Within r2SCAN on HSE06 geometries, Nb on Zr's site next to Sc on Zr's site in monoclinic ZrO2 in P21/c (charge +1, spin 1/2, about C1 symmetry, nucleus: Zr with 7 O at 2.04 to 2.27 Å, 2.18 Å from the atom with the most spin) (remark: a lower, rearranged state exists; the isotropic part lacks core polarization; in a test radical the isotropic part was over 25% off the all-electron value) is found to have an axial ⁹¹Zr hyperfine coupling b (A∥ = a + 2b) of 0.37 MHz.

Within r2SCAN on HSE06 geometries, a magnesium–silicon defect pair (Mg_{Hf}–Si_{Hf}) in hafnium zirconate in Pc (polar orthorhombic phase, Hf and Zr in alternate (001) planes, charge -1, spin 1/2, about C1 symmetry, nucleus: Zr with 7 O at 2.10 to 2.22 Å, 2.15 Å from the atom with the most spin) (remark: this charge is never the stable one; the isotropic part lacks core polarization; in a test radical the isotropic part was over 25% off the all-electron value) is found to have an axial ⁹¹Zr hyperfine coupling b (A∥ = a + 2b) of -0.51 MHz.

A calcium–zirconium defect pair (Ca_{Hf}–Zr_{Hf}) in m-hafnium dioxide (charge -1, spin 1/2, about C1 symmetry, nucleus: Zr with 7 O at 1.95 to 2.30 Å, part of the defect, 3.83 Å from the atom with the most spin) was studied in HSE (remark: this charge is never the stable one; the isotropic part lacks core polarization), where its axial ⁹¹Zr hyperfine coupling b (A∥ = a + 2b) equals -0.09 MHz.

Within PBEsol on HSE06 geometries, a fluorine–vacancy defect pair (F_{O}–V_{O}) in zircon-type ZrSiO₄ (charge -2, spin 1/2, about Cs symmetry, nucleus: Zr with 6 O at 2.11 to 2.33 Å and 1 F at 2.26 Å, 3.38 Å from the atom with the most spin) (remark: hardly checked against measurements for such a metal; the orbital term is left out, and may be large; the isotropic part lacks core polarization) is found to have an axial ⁹¹Zr hyperfine coupling b (A∥ = a + 2b) of 1.93 MHz.

Zirconium at a substitutional site in carbon in Fd-3m (charge +1, spin 1/2, about Cs symmetry, nucleus: Zr with 12 C at 1.90 to 2.65 Å, part of the defect, 1.9 Å from the atom with the most spin) was studied in r2SCAN on HSE06 geometries (remark: the isotropic part lacks core polarization; in a test radical the isotropic part was over 25% off the all-electron value), where its axial ⁹¹Zr hyperfine coupling b (A∥ = a + 2b) equals -25.2 MHz.

A carbon–zirconium defect pair (C_{Al}–Zr_{Al}) in corundum (aluminium oxide) (charge +1, spin 1/2, about C3 symmetry, nucleus: Zr with 6 O at 2.00 to 2.10 Å, part of the defect, 3.07 Å from the atom with the most spin) was studied in r2SCAN on HSE06 geometries (remark: this charge is never the stable one; the isotropic part lacks core polarization; in a test radical the isotropic part was over 25% off the all-electron value), where its axial ⁹¹Zr hyperfine coupling b (A∥ = a + 2b) equals -0.38 MHz.

Ge on Si's site next to Zr on Si's site in alpha-quartz SiO2 in P3221 (charge -1, spin 1/2, about C1 symmetry, nucleus: Zr with 5 O at 1.92 to 2.57 Å, part of the defect, 3.15 Å from the atom with the most spin) was studied in r2SCAN on HSE06 geometries (remark: a lower, rearranged state exists; the isotropic part lacks core polarization; in a test radical the isotropic part was over 25% off the all-electron value), where its axial ⁹¹Zr hyperfine coupling b (A∥ = a + 2b) equals -0.31 MHz.

Be on Al's site next to Zr on Al's site in wurtzite AlN in P63mc (charge +1, spin 1/2, about C1 symmetry, nucleus: Zr with 5 N at 2.02 to 2.90 Å, part of the defect, 3.79 Å from the atom with the most spin) was studied in PBEsol on HSE06 geometries (remark: the isotropic part lacks core polarization), where its axial ⁹¹Zr hyperfine coupling b (A∥ = a + 2b) equals -0.35 MHz.